Computed values

| compound | symmetry | method | conduction-band density-of-states effective mass [m₀] | effective density of states in the conduction band at room temperature [cm^-3] | energy offset of the second conduction band from the first [eV] | hole eff. mass [m₀] | m_dh* [m₀] | effective density of states in the valence band at room temperature [cm^-3] |
|---|---|---|---|---|---|---|---|---|
| Cd3Zn2TeSe4 | Imm2 | r2SCAN+rVV10 | 0.10 | 8.3e+17 | 1.77 | 0.49 | 1.4 | 4.2e+19 |